Computed values

rev-vdW-DF2 predicts that the band of the C-C stretch of CH bonded to two C and Hf (the higher in wavenumber of 2 such; 2 modes per cell) at the reacting site after the step O-Hf(C5H5)(NMe2)(OH)* + H2O → O-Hf(C5H5)(OH)2* + HNMe2 (earlier: HfCp(NMe2)3 binds at O-H and loses NMe2 as HNMe2, then H2O replaces the grafted group's NMe2 with OH, releasing HNMe2) on OH-terminated α-cristobalite SiO₂(101) with 4.9 single Si-OH groups per nm² (cell area 1.6 nm²) (remark: not checked against measurements; the product may have lower forms) has an out-of-plane IR intensity per cell of 0.0 km/mol.